anatase (titanium(IV) oxide) (under an applied pressure of 4.5 GPa) was studied in PW91 (remark: doubtful: it includes the strain energy of another functional's geometry), where its enthalpy relative to the Fd-3m phase equals -386.0 meV/atom.

Within BKS (force field), stishovite (SiO2) (P42/mnm) (at 1.5 GPa) is found to have an enthalpy relative to the Fd-3m phase of -221.2 meV/atom.